Si dangling bond with two C back-bonds and one N back-bond near the nitridated SiO2/4H-SiC(11-20) interface, 0.6 Å into the 4H-SiC from interface 2, total charge 0, reaction: Si• + HF → Si-F + H by r2SCAN+rVV10 (remark: one path at one site in one model; not checked against measurements) → ΔEIS vs. DB⁰ + HF(g) 0.08 eV, ETS relative to neutral DB + HF(g) 0.80 eV, energy change from the isolated neutral dangling bond and gaseous HF to the final state -0.84 eV, energy of the separated products relative to the separated reactants -0.74 eV